According to DFT-r2SCAN, orthorhombic CaTaWC (space group Cmcm) has a ρ of 8.89 g/cm³, an energy above the convex hull of competing phases of 78 meV atom⁻¹, an E_coh of 6.68 eV atom⁻¹ and an electronic DOS g(EF) of 0.43 per eV per atom.
According to DFT-r2SCAN, monoclinic NiNb2N4 (space group C2/m) has a ρ of 5.94 g/cm³, an energy above the convex hull of competing phases of 99 meV atom⁻¹, an E_coh of 5.96 eV atom⁻¹ and an electronic DOS g(EF) of 0.16 per eV per atom.
At the DFT-r2SCAN level, orthorhombic LaRhB (space group Cmmm) shows a ρ of 7.69 g/cm³, an energy above the convex hull of competing phases of 89 meV atom⁻¹, an E_coh of 5.85 eV atom⁻¹ and an electronic DOS g(EF) of 0.23 per eV per atom.
According to DFT-r2SCAN, orthorhombic Au2TiSi (space group Cmcm) has a ρ of 12.08 g/cm³, an energy above the convex hull of competing phases of 30 meV atom⁻¹, an E_coh of 4.42 eV atom⁻¹ and an electronic DOS g(EF) of 0.39 per eV per atom.
At the r2SCAN+rVV10 level, orthorhombic WZn3As4 (space group Pmn21) shows a ρ of 6.26 g/cm³, an energy above the convex hull of competing phases of 202 meV atom⁻¹ and an E_coh of 3.18 eV atom⁻¹.
According to vdW-DF-cx, monoclinic GeTeSe (space group P21/m) has a ρ of 5.94 g/cm³, an energy above the convex hull of competing phases of 63 meV atom⁻¹ and an electronic DOS g(EF) of 0.07 per eV per atom. Experimentally, GeTeSe (α) has a density of 5.6 g/cm³.
According to DFT-r2SCAN, Y5N4 (space group R-3m) has a ρ of 5.51 g/cm³, an energy above the convex hull of competing phases of 16 meV atom⁻¹, an E_coh of 6.14 eV atom⁻¹ and an electronic DOS g(EF) of 0.24 per eV per atom.
At the r2SCAN+rVV10 level, orthorhombic BiNbO5 (space group Immm) shows a ρ of 6.51 g/cm³, an energy above the convex hull of competing phases of 295 meV atom⁻¹, an E_coh of 5.10 eV atom⁻¹ and an electronic DOS g(EF) of 0.05 per eV per atom.
According to DFT-r2SCAN, monoclinic Li5Cd4Al2VS12 (space group P2) has a ρ of 3.09 g/cm³, an energy above the convex hull of competing phases of 25 meV atom⁻¹ and an E_coh of 3.63 eV atom⁻¹.
According to DFT-r2SCAN, rhombohedral Cd4ZnS5 (space group R3m) has a ρ of 4.64 g/cm³, an energy above the convex hull of competing phases of 24 meV atom⁻¹ and an E_coh of 2.86 eV atom⁻¹.
At the DFT-r2SCAN level, rhombohedral AgHg3Si2OF13 (space group R3m) shows a ρ of 6.93 g/cm³ and an E_coh of 3.66 eV atom⁻¹.
At the DFT-r2SCAN level, orthorhombic La3MnFe2C6 (space group Amm2) shows a ρ of 6.30 g/cm³, an energy above the convex hull of competing phases of 55 meV atom⁻¹, an E_coh of 6.06 eV atom⁻¹ and an electronic DOS g(EF) of 0.27 per eV per atom.
At the r2SCAN+U level, hexagonal Li2Ba5W2TeO15 (space group P63mc) shows a ρ of 6.91 g/cm³.
According to r2SCAN+rVV10, tetragonal Mn2Au3Sb3 (space group I-4m2) has a ρ of 9.45 g/cm³, an energy above the convex hull of competing phases of 66 meV atom⁻¹, an E_coh of 3.48 eV atom⁻¹ and an electronic DOS g(EF) of 0.30 per eV per atom.
At the DFT-r2SCAN level, MgTa2Mn (space group P4/nmm) shows a ρ of 10.66 g/cm³, an energy above the convex hull of competing phases of 37 meV atom⁻¹, an E_coh of 5.24 eV atom⁻¹ and an electronic DOS g(EF) of 0.40 per eV per atom.
At the DFT-r2SCAN level, monoclinic Sr2YSnN3 (space group C2/m) shows a ρ of 5.30 g/cm³, an energy above the convex hull of competing phases of 57 meV atom⁻¹ and an E_coh of 4.63 eV atom⁻¹.
According to r2SCAN+U, triclinic Ni3TiO5 (space group P-1) has a ρ of 5.59 g/cm³.
According to r2SCAN+rVV10, monoclinic Au2HfS3 (space group P21/m) has a ρ of 8.59 g/cm³, an energy above the convex hull of competing phases of 41 meV atom⁻¹, an E_coh of 4.81 eV atom⁻¹ and an electronic DOS g(EF) of 0.07 per eV per atom.
According to DFT-r2SCAN, Ti2NbMo (space group Immm) has a ρ of 7.04 g/cm³, an energy above the convex hull of competing phases of 15 meV atom⁻¹, an E_coh of 5.41 eV atom⁻¹ and an electronic DOS g(EF) of 1.13 per eV per atom.
At the DFT-r2SCAN level, monoclinic Ga2AlB3 (space group P21/m) shows a ρ of 4.58 g/cm³, an energy above the convex hull of competing phases of 112 meV atom⁻¹, an E_coh of 4.57 eV atom⁻¹ and an electronic DOS g(EF) of 0.24 per eV per atom.
At the r2SCAN+rVV10 level, monoclinic V2O5 (vanadium(V) oxide) (space group C2/m) shows a ρ of 3.50 g/cm³, an energy above the convex hull of competing phases of 8 meV atom⁻¹ and an E_coh of 5.94 eV atom⁻¹. Experiment gives V2O5 (Pmmn) a cohesive energy of 5.68 eV per atom (atomization enthalpy at 298 K, from measured heats, thermochemical cycle). Experiment gives V2O5 (shcherbinaite, Pmmn) a density of 3.36 g/cm³ (synthetic).
According to DFT-r2SCAN, tetragonal CoGa2 (space group P4/mmm) has a ρ of 7.85 g/cm³, an E_coh of 3.63 eV atom⁻¹ and an electronic DOS g(EF) of 0.324 per eV per atom.
At the DFT-r2SCAN level, orthorhombic W2MnB4 (space group Immm) shows a ρ of 11.65 g/cm³, an energy above the convex hull of competing phases of 106 meV atom⁻¹, an E_coh of 6.57 eV atom⁻¹ and an electronic DOS g(EF) of 0.32 per eV per atom.
According to DFT-r2SCAN, triclinic MoH2F8 (space group P1) has a ρ of 2.76 g/cm³, an energy above the convex hull of competing phases of 39 meV atom⁻¹ and an E_coh of 3.85 eV atom⁻¹.